Zr3PtS6Se2 [P3m1]
functional: rev-vdW-DF2
remark: doubtful: the gap is so narrow that the bands may be inverted
mh* (harmonic average over directions): 2.077 m_0

trigonal Sc6SeTe8 [No. 156]
functional: r2SCAN+rVV10
mh* (harmonic average over directions): 0.279 m_0

trigonal zinc beryllium cadmium selenide Zn2BeCd3Se6 [No. 156]
functional: r2SCAN
mh* (harmonic average over directions): 0.357 m_0

rhombohedral zinc indium selenide Zn3In2Se6 [No. 146], +2.25% strain along [11-20], no Poisson relaxation
functional: PBEsol
mh* (harmonic average over directions): 0.268 m_0
strain energy per atom: 2.610 meV/atom
longitudinal stress in uniaxial tension (+) or compression (−): 1.567 GPa

Ag2ZnSiSe2Te2 [C2], -2% uniaxial strain along [100]
functional: r2SCAN
remark: doubtful
mh* (harmonic average over directions): 0.288 m_0

MgScAlTe4 [I-4], +1% uniaxial strain along [110], other dimensions held
functional: r2SCAN
remark: doubtful
mh* (harmonic average over directions): 0.980 m_0

monoclinic S [No. 15], external pressure of 6 GPa
functional: rev-vdW-DF2
mh* (harmonic average over directions): 1.071 m_0

rhombohedral magnesium cadmium zinc oxide MgCdZn2O4 [No. 160]
functional: PBEsol
mh* (harmonic average over directions): 0.414 m_0
shear modulus (VRH average): 31.97 GPa
Young's modulus (Voigt–Reuss–Hill average): 88.32 GPa
elastic constant C11: 174.9 GPa
elastic constant C12: 95.09 GPa

Y2GaAlN4 [C2/m], -0.5% uniaxial strain along [010]
functional: r2SCAN
mh* (harmonic average over directions): 0.562 m_0
strain energy per atom: 0.176 meV/atom
longitudinal stress in uniaxial tension (+) or compression (−): -0.745 GPa

CaInAlSe4 [I-4], -2% biaxial strain in the (100) plane
functional: r2SCAN
mh* (harmonic average over directions): 1.081 m_0
strain energy per atom: 3.305 meV/atom
average of the two in-plane principal stresses (tension taken as positive): -0.914 GPa

tetragonal copper bismuth aluminum selenide Cu2BiAlSe4 [No. 121]
functional: r2SCAN
mh* (harmonic average over directions): 0.560 m_0

cubic cesium lithium indium chloride Cs2LiInCl6 [No. 225]
functional: r2SCAN
remark: doubtful
mh* (harmonic average over directions): 1.450 m_0

orthorhombic Li2PbGeS3Se [No. 35], Cm chemical order, 44% hetero-pairs
functional: r2SCAN
mh* (harmonic average over directions): 0.602 m_0
energy measured from that of the Cm ordering with an unlike-pair fraction of 50%: 2.361 meV/atom

orthorhombic strontium magnesium lanthanum oxide SrMgLa2O5 [No. 71]
functional: PBEsol
mh* (harmonic average over directions): 1.585 m_0
shear modulus (VRH average): 40.74 GPa
Young's modulus (Voigt–Reuss–Hill average): 109.3 GPa
Poisson's ratio (Voigt–Reuss–Hill average): 0.341
vL (polycrystal): 5.371 km s⁻¹

rhombohedral calcium nickel palladium oxide Ca2NiPdO6 [No. 148], R-3 chemical order, 100% hetero-pairs
functional: r2SCAN
mh* (harmonic average over directions): 4.124 m_0
total-energy difference E − E(ordered R3): 1.829 meV/atom

InAl3P4 [P-4m2]
functional: PBEsol
mh* (harmonic average over directions): 0.309 m_0